Task: estimate the r²SCAN result for Cu (Cmcm).
Answer: density of states within about 0.2 eV of the Fermi level 0.262 states/eV per atom, mean Fermi velocity 10.60 10⁵ m/s and energy relative to the P63/mmc structure 148.1 meV/atom

Q: What does rVV10 give for ScVBr₆ (P-31m, No. 162) ([1-100] axis strained by +2%, remaining dimensions unchanged)?
A: The density of states within about 0.2 eV of the Fermi level is 0.736 states/eV per atom, the spin polarisation near the Fermi level is 100 %, the largest spin moment on one atom is 1.823 μB, the energy relative to the unstrained cell is 0.845 meV/atom and the uniaxial stress, positive in tension is 0.454 GPa.

Task: estimate the LDA result for SrAl₄ (I4/mmm, No. 139).
Answer: density of states within about 0.2 eV of the Fermi level 0.254 states/eV per atom

Q: What does LAK give for Ba₂ZrRuO₆ (Fm-3m, No. 225) (at 1.5 GPa)?
A: The density of states within about 0.2 eV of the Fermi level is 0.256 states/eV per atom, the spin polarisation near the Fermi level is -100 % and the largest spin moment on one atom is 1.489 μB.

Task: estimate the PBE result for Co₃Mn (Pm-3m, No. 221) (+0.5% (001) biaxial strain) (remark: doubtful).
Answer: density of states within about 0.2 eV of the Fermi level 2.066 states/eV per atom, mean Fermi velocity 2.056 10⁵ m/s, energy relative to the unstrained cell 0.719 meV/atom and mean in-plane stress, positive in tension 2.052 GPa

Q: What does TPSS give for W₂NiCuAl₄ (P4/mmm, No. 123)?
A: The density of states within about 0.2 eV of the Fermi level is 0.823 states/eV per atom.

Q: What does PBE give for HfTiSi₂ (Cmmm, No. 65)?
A: The density of states within about 0.2 eV of the Fermi level is 0.519 states/eV per atom.

Q: What does r2SCAN+rVV10 give for Hf2NbCr2N5 (R3m) (-3% biaxial strain in the (0001) plane)?
A: The density of states within about 0.2 eV of the Fermi level is 0.309 states/eV per atom, the spin polarisation near the Fermi level is 6.42 % and the largest spin moment on one atom is 2.563 μB.